We ran HISS on interstitial H near the interface of Al2O3 on Al0.25Ga0.75N(0001) (5.0 Å into the Al0.25Ga0.75N from interface 2, the N face, (000-1), of Al0.25Ga0.75N against Al2O3, bonded to 1 Ga + 1 N at charge +1, bonded to 1 Al + 2 Ga at charge -1) (remark: one site in one model; a metastable level in HSE06; the same calculation in HSE06 missed its lab check) and found that its transition level above valence band of Al0.25Ga0.75N (+1/0) is 4.31 eV and its transition level above valence band of Al0.25Ga0.75N (0/-1) is 2.45 eV.